Crystal & Symmetry & Theory & Remark & Energy relative to the Cmce structure [meV/atom] \\
\hline
SnO (tin monoxide) & #186 & LDA & doubtful: it includes the strain energy of another functional's geometry & 332.5 \\
CoSi2 (cobalt disilicide) & #139 & PET-OMat-S (machine-learned potential) & - & 307.2 \\